First-principles data

| Compound | System | Functional | Remark | Result |
|---|---|---|---|---|
| gas-phase silylation Ru(EtCp)2 + SiH4 → Ru(EtCp)(SiH3) + EtCpH | EtCpH: 1-ethylcyclopentadiene | ωB97M-V//ωB97X-D3(BJ) | not checked against measurements | molar reaction enthalpy ΔrH at T = 298 K 300.8 kJ/mol; molar Gibbs energy change on reaction at 100 °C and a pressure of 1 bar 275.2 kJ/mol; molar Gibbs energy change on reaction at 200 °C and a pressure of 1 bar 268.0 kJ/mol; molar Gibbs energy change on reaction at 300 °C and a pressure of 1 bar 260.8 kJ/mol; molar Gibbs energy change on reaction at 400 °C and a pressure of 1 bar 253.5 kJ/mol |
| gas-phase reaction ZrBr4 + NH3 → ZrBr3(NH2) + HBr | - | CCSD(T)//PBE0-D3(BJ) | not checked against measurements | ΔH(298 K) of reaction 78.3 kJ/mol |
| reaction TaCl5(g) + SiH2Cl2(g) → Ta(SiHCl2)Cl4(g) + HCl(g) | - | PW6B95-D3(BJ)//ωB97X-D3(BJ) | not checked against measurements | molar reaction enthalpy ΔrH at T = 298 K 107.7 kJ/mol |
| gas-phase reaction SnH3(CF3) → SnH2 + CHF3 | - | r2SCAN-D4//PBE0-D3(BJ) | not checked against measurements | ΔH(298 K) of reaction 49.0 kJ/mol |
| gas-phase reaction AlH2(acac) → AlH(CH3C(O)CHC(CH2)O) + H2 | acac: acetylacetonate | r2SCAN-D4//PBE0-D3(BJ) | the same calculation in ωB97M-V missed its lab check | enthalpy change for the reaction at 298 K 122.3 kJ/mol |
| gas-phase reaction WF6 + cyclo[OSiH2OSiH2OSiH2OSiH2] → W(OSiH2OSiH2OSiH2OSiH2F)F5 | second reactant: a molecular model of a siloxane ring of four Si; surface modeled: silica | PW6B95-D3(BJ)//ωB97X-D3(BJ) | not checked against measurements | molar reaction enthalpy ΔrH at T = 298 K -68.1 kJ/mol |
| gas-phase reaction GeMe3(nPr) → GeHMe3 + propene | - | CCSD(T)//PBE0-D3(BJ) | not checked against measurements | ΔH(298 K) of reaction 105.2 kJ/mol |
| the gas-phase reaction GaCl2(OiPr) → GaHCl2 + Me2CO | - | ωB97M-V//PBE0-D3(BJ) | not checked against measurements | ΔH(298 K) of reaction 88.3 kJ/mol; reaction Gibbs free energy at 298 K and 1 bar 37 kJ/mol; reaction Gibbs free energy at 500 K and 1 bar 1 kJ/mol; reaction Gibbs free energy at 700 K and 1 bar -36 kJ/mol |
| gas-phase conversion of InCl3 to In(CH3O)Cl2 via protonolysis by CH3OH with release of HCl | - | PBE0-D3(BJ)//ωB97X-D3(BJ) | - | molar reaction enthalpy ΔrH at T = 298 K 84.2 kJ/mol |
| vapor-phase conversion of RhH(CO)3 into RhH2(SiHCl2)(CO)3 via SiH2Cl2 oxidative addition | - | PW6B95-D3(BJ)//ωB97X-D3(BJ) | the same calculation in ωB97M-V missed its lab check on transition metals' reaction enthalpies | molar reaction enthalpy ΔrH at T = 298 K -59.0 kJ/mol |
| gas-phase reaction Al(N(CH3)2)2(acac) → Al(N(CH3)2)2(CH3) + CH3C(O)CHCO | acac: acetylacetonate | rev-vdW-DF2//PBE0-D3(BJ) | not checked against measurements | enthalpy change for the reaction at 298 K 315.7 kJ/mol |
| gas-phase conversion of TaI5 to Ta(NH2NH)I4 via protonolysis by N2H4 with release of HI | - | ωB97M-V//ωB97X-D3(BJ) | this method missed its lab check on transition metals' reaction enthalpies | molar reaction enthalpy ΔrH at T = 298 K -49.4 kJ/mol; molar Gibbs energy change on reaction at 100 °C and a pressure of 1 bar -47.3 kJ/mol; molar Gibbs energy change on reaction at 200 °C and a pressure of 1 bar -47.1 kJ/mol; molar Gibbs energy change on reaction at 300 °C and a pressure of 1 bar -47.1 kJ/mol; molar Gibbs energy change on reaction at 400 °C and a pressure of 1 bar -47.3 kJ/mol |
| gas-phase reaction Y(MeCp)3 + NH3 → Y(MeCp)2(NH2) + MeCpH | - | ωB97M-V//PBE0-D3(BJ) | not checked against measurements | ΔH(298 K) of reaction 83.1 kJ/mol; reaction Gibbs free energy at 298 K and 1 bar 69 kJ/mol; reaction Gibbs free energy at 500 K and 1 bar 58 kJ/mol; reaction Gibbs free energy at 700 K and 1 bar 46 kJ/mol |
| gas-phase reaction SiH3OC(CF3)(CHC(CF3)(O)) → SiH2OC(CF3)(CHC(CF3)(O)) + H | - | ωB97M(2)//PBE0-D3(BJ) | - | enthalpy change for the reaction at 298 K 173.7 kJ/mol |
| gas-phase reaction CH3CH2OH + SiF(OSiH3)3 → HF + Si(OSiH3)3(OCH2CH3) | second reactant: a molecular model of a fluoride; surface modeled: silica | PBE0-D3(BJ)//ωB97X-D3(BJ) | not checked against measurements | molar reaction enthalpy ΔrH at T = 298 K 31.1 kJ/mol |
| gas-phase reaction HfCl4 + SiH3NHSiH3 → Hf(N(SiH3)2)Cl3 + HCl | second reactant: a molecular model of an imide bridge; surface modeled: silicon nitride | PBE0-D3(BJ)//ωB97X-D3(BJ) | not checked against measurements | molar reaction enthalpy ΔrH at T = 298 K 55.0 kJ/mol |